Simulation summary

Formula; Symmetry; Method; Remark; ΔE_mix vs. C2/m LaY5Sb6 and C2/m LaY5As6 [meV atom⁻¹]
LaY5SbAs5; P1; MS-PBEl; doubtful: it includes the strain energy of another functional's geometry; 15.05
monoclinic LaY5Sb3As3; Cm, #8; MS-PBEl; doubtful: it includes the strain energy of another functional's geometry; 27.86